First-principles data

r2SCAN run on HfRu on ZrO₂ (remark: a learned potential made the glass) finished: metal work function after separation from the dielectric = 3.70 eV, work per unit area to separate the interface without relaxation = 3.70 J/m²
r2SCAN+rVV10 run on Cr₃Si (110) (Pm3̄n) covered by Ru₇B₃ (112̄0) (P6₃mc) finished: separation work = 6.44 J/m², minimum atom–atom distance between film and substrate = 2.07 angstrom, work function difference (film minus the substrate) = 0.677 eV
r2SCAN+rVV10 with HSE06 band edges run on AlInAs₂ (100) (P4̄m2) [zincblende (110)] on KSmS₂ (101̄4) (R3̄m) (remark: 4f levels left out) finished: valence-band offset (film minus the substrate) = 1.59 eV, conduction-band offset (film minus the substrate) = -0.100 eV
r2SCAN+rVV10 run on P4/nmm Ta2Se(001) on Pm-3m ScPd3(110) finished: separation work = 1.45 J/m², minimum atom–atom distance between film and substrate = 2.37 angstrom, work function difference (film minus the substrate) = -0.766 eV
r2SCAN+rVV10 run on CaPdF₆ (123̄2) (R3̄) covered by Pd₂Si (101̄0) (P6̄2m) finished: minimum atom–atom distance between film and substrate = 1.61 angstrom, interface dipole barrier = -1.97 eV
r2SCAN+rVV10 run on W (110)/corundum-type Ga₂O₃ (0001) (remark: this method failed a lab check: a work of adhesion's change between two substrates) finished: ideal work of separation (W_sep) = 1.69 J/m², work of adhesion (capped at twice the metal surface energy) = 1.69 J/m², contact angle θ = 125 °
r2SCAN+rVV10 run on AlN (112̄0) (P6₃mc) covered by Cu (110) (Fm3̄m) (remark: this method failed a lab check: work of separation) finished: separation work = 1.81 J/m²
r2SCAN run on amorphous SiO2/HfO2 with an oxide layer of 75% Ge and 25% Cs (remark: a learned potential made the glass) finished: additional thickness = 3.03 angstrom, per-cation energy referenced to the corresponding crystalline oxide = -0.421 eV
r2SCAN+rVV10 run on P21/m TaSe3(001) on Fm-3m Au(110) finished: separation work = 1.10 J/m², minimum atom–atom distance between film and substrate = 2.47 angstrom, work function difference (film minus the substrate) = 0.642 eV
r2SCAN+rVV10 run on P42/mnm IrO2(101) on P312 SrGeTeO6(11-20) (remark: this method failed a lab check: work of separation) finished: separation work = 1.64 J/m²
r2SCAN run on intermetallic Mn₂Fe₃Al₃ (Immm, orthorhombic) finished: net magnetic moment μ = 0.00 μ_B/atom
r2SCAN run on magnesium ruthenium silicide (MgRu₂Si) (Cmcm, orthorhombic) finished: crystal density = 7.46 g/cc, E_compound − E_competing phases = 21 meV per atom, atomisation energy per atom = 5.15 eV atom⁻¹, D(EF) = 0.38 per eV per atom
r2SCAN with HSE06 band edges run on RhSi/Si (001) contact (remark: this method failed a lab check: a barrier's change between two contacts on one III–V crystal; this method failed a lab check: a barrier's change between two nitrides or other such compounds on Si or Ge) finished: barrier height ΦBn = 0.662 eV, barrier height ΦBp = 0.457 eV [experiment: RhSi on Si: Schottky barrier for electrons 0.7 eV (300 K, n-type), Schottky barrier for holes 0.33 eV (p-type)]
r2SCAN+rVV10 run on monolayer TiS₃ on an Ir (111) electrode (remark: the sheet didn't stay whole) finished: energy per unit area to separate the interface into unrelaxed slabs = 2.63 J/m², equilibrium interlayer distance deq = 2.19 angstrom, WF of the contact = 5.62 eV, vacuum level change (sheet-covered minus bare surface) = -0.670 eV
HSE06 with spin-orbit coupling where it matters, at 300 K run on InO (I4/mmm) finished: hole density-of-states effective mass (HSE06) = 1.51 mₑ
r2SCAN+rVV10 run on Ge (110) (Fd3̄m) covered by SiS₂ (010) (Ibam), fit 4 finished: separation work = 0.211 J/m², minimum atom–atom distance between film and substrate = 3.43 angstrom, interface dipole barrier = -0.288 eV
r2SCAN+rVV10 with HSE06 band edges run on La₂Zr₂O₇ (110) (Fd3̄m) on KMgF₃ (110) (Pm3̄m) finished: valence-band offset (film minus the substrate) = 3.23 eV, conduction-band offset (film minus the substrate) = -1.02 eV
r2SCAN+rVV10 run on CuGaTe₂ (110) (I4̄2d) covered by Si₂CN₄ (100) (Aea2) finished: separation work = 0.801 J/m², minimum atom–atom distance between film and substrate = 1.91 angstrom, interface dipole barrier = 0.704 eV
r2SCAN+rVV10 with HSE06 band edges run on ZrS3 on TeO2 finished: conduction-band offset (top layer minus the bottom layer) = -1.68 eV
r2SCAN+rVV10 run on R-3m LiCoO2(10-14) on P4mm BaTiO3(100) finished: separation work = 2.59 J/m², minimum atom–atom distance between film and substrate = 1.94 angstrom, interface dipole barrier = -0.243 eV
r2SCAN+rVV10 with HSE06 band edges run on ZrO₂ (100) (P4₂/nmc) on Li₃Sb (110) (Fm3̄m) finished: valence-band offset (film minus the substrate) = -4.42 eV, conduction-band offset (film minus the substrate) = 0.243 eV
r2SCAN+rVV10 run on Pt₂Si (112) (I4/mmm) covered by CoSi₂ (111) (Fm3̄m) finished: separation work = 2.88 J/m², minimum atom–atom distance between film and substrate = 2.30 angstrom, work function difference (film minus the substrate) = -0.156 eV
r2SCAN+rVV10 with HSE06 band edges run on HfO₂ (001) (P4₂/nmc) on K₂PtCl₆ (100) (Fm3̄m) finished: valence-band offset (film minus the substrate) = -0.835 eV, conduction-band offset (film minus the substrate) = 2.55 eV
r2SCAN+rVV10 run on CuGaS₂ (110) (I4̄2d) covered by LiCl (100) (Fm3̄m) finished: separation work = 0.338 J/m², minimum atom–atom distance between film and substrate = 2.41 angstrom, interface dipole barrier = -0.868 eV
r2SCAN+rVV10 run on AgAlO₂ (101̄0) (P6₃/mmc) covered by Cu (100) (Fm3̄m) finished: minimum atom–atom distance between film and substrate = 1.91 angstrom, interface dipole barrier = -0.241 eV
r2SCAN+rVV10 run on AgInSe₂ (110) (I4̄2d) covered by In (101) (I4/mmm) finished: minimum atom–atom distance between film and substrate = 2.70 angstrom, interface dipole barrier = -0.950 eV
r2SCAN+rVV10 run on R-3m Bi(0001) on I41/a SrMoO4(001) (remark: this method failed a lab check: work of separation) finished: separation work = 0.288 J/m²
r2SCAN+rVV10 with HSE06 band edges run on F-43m InP(110) on Cmcm CaPtO3(110) finished: valence-band offset (film minus the substrate) = -0.307 eV, conduction-band offset (film minus the substrate) = -2.03 eV
r2SCAN+rVV10 with HSE06 band edges run on Cu₂SnS₃ (010) (Cc) on Ca₂Nb₂O₇ (110) (Fd3̄m) finished: valence-band offset (film minus the substrate) = 0.914 eV, conduction-band offset (film minus the substrate) = -1.41 eV
r2SCAN+rVV10 with HSE06 band edges run on R-3m CsICl2(11-20) on I-42d CuInS2(101), fit 2 finished: valence-band offset (film minus the substrate) = -1.83 eV, conduction-band offset (film minus the substrate) = 0.186 eV
r2SCAN+rVV10 run on TiO₂ (112) (I4₁/amd) covered by TlBr (110) (Pm3̄m), fit 2 finished: separation work = 0.307 J/m², minimum atom–atom distance between film and substrate = 2.57 angstrom, interface dipole barrier = -0.876 eV
r2SCAN+rVV10 run on Pmn21 Te2SO7(010) on P-3m1 BaMg2Sb2(10-11) finished: separation work = 0.248 J/m², minimum atom–atom distance between film and substrate = 2.05 angstrom, interface dipole barrier = 0.780 eV